Simulation summary

According to DFT (r2SCAN), the monoclinic Ba16HfSn7O32(2 0 -1) surface in #12 has a γ_surf of 0.56 J/m^2.
At the DFT (r2SCAN) level, the tetragonal Ta5Ge2As(2 1 1) surface in #140 shows a γ_surf of 1.90 J/m^2.
At the r²SCAN+rVV10 level, the tetragonal Cs5P2I(2 1 1) surface in #140 (remark: perhaps lowered by a distortion) shows a γ_surf of 0.31 J/m^2.
According to DFT (r2SCAN), the orthorhombic TiRhSi(2 0 1) surface in #62 has a γ_surf of 2.37 J/m^2.
According to DFT (r2SCAN), the orthorhombic Ti3Ta2B6(1 0 1) surface in #65 has a γ_surf of 3.31 J/m^2.
According to RPBE, the rhombohedral CuSiPSe(01-15) surface in #160 has a γ_surf of 0.34 J/m^2.
At the r²SCAN+rVV10 level, the (201) surface of SrLaO2(O2) in Cm shows a γ_surf of 0.75 J/m^2.
According to DFT (r2SCAN), the (011) surface of TiNbOs in Cmcm has a γ_surf of 2.90 J/m^2.
At the DFT (r2SCAN) level, the orthorhombic Mn2Pd3(1 1 0) surface in #65 shows a γ_surf of 1.80 J/m^2.
According to DFT-PBEsol, the tetragonal Ti2AuBe2(2 2 1) surface in #127 has a γ_surf of 2.63 J/m^2.
According to DFT (r2SCAN), the tetragonal NdCu2Ge2(1 1 6) surface in #139 has a γ_surf of 1.23 J/m^2.
According to r²SCAN+rVV10, the tetragonal CdZn3Te4(1 1 0) surface in #121 has a γ_surf of 0.42 J/m^2.
At the r²SCAN+rVV10 level, the monoclinic Hg3Sb2As4(2 0 -1) surface in #15 shows a γ_surf of 0.44 J/m^2.
At the r²SCAN+rVV10 level, the monoclinic Rb3GeTe3(1 0 0) surface in #15 shows a γ_surf of 0.31 J/m^2.
At the DFT (r2SCAN) level, the (312) surface of TaW4 in I4/m shows a γ_surf of 3.68 J/m^2.
At the r²SCAN+rVV10 level, the (210) surface of RbAgHfTe3 in P21/m shows a γ_surf of 0.42 J/m^2.